DFT results

Mn3B4 (Immm) by DFT-r2SCAN → resistivity times mean free path along worst axis 23.8 ×10⁻¹⁶ Ω m², spin polarisation of current 41 %
Ca2Ir3PdGe4 (P-4m2) by DFT-r2SCAN → volume 18.1 Å³ per atom
intermetallic VPd3Pt2 (Cmmm) by DFT-r2SCAN → electrons per atom (filled shells, V 3d) 3.7, band centre from the Fermi level (filled shells, V 3d) -2.15 eV, electrons per atom (filled shells, Pd 4d) 9.2, band centre from the Fermi level (filled shells, Pd 4d) -3.14 eV, electrons per atom (filled shells, Pt 5d) 9.0, band centre from the Fermi level (filled shells, Pt 5d) -3.27 eV
YIrGa (Pnma) by DFT-r2SCAN → electrons per atom (filled shells, Ga 4p) 2.2, band centre from the Fermi level (filled shells, Ga 4p) -3.12 eV
intermetallic Y3Rh7Pt2 (R-3m) by DFT-r2SCAN → plasma frequency 3.48 eV, rms Fermi velocity 3.45 ×10⁵ m/s, resistivity times mean free path 15.0 ×10⁻¹⁶ Ω m², lowest plasma frequency 3.31 eV, highest plasma frequency 3.56 eV, resistivity times mean free path along best axis 14.9 ×10⁻¹⁶ Ω m²
Ba5Mg19Si12 (barium magnesium silicide) (P-62m) by DFT-r2SCAN → states at the Fermi level per eV per atom of its element (Ba 5d) 0.058, states at the Fermi level per eV per atom of its element (Si 3p) 0.046
Cm2BrCl5 (Pm) by r²SCAN+rVV10 → distance to the next valence band of its spin 0.01 eV
Cu2NiSe2 (copper nickel selenide) (Ibam) by DFT-r2SCAN → largest spin moment within a sphere 0.61 μB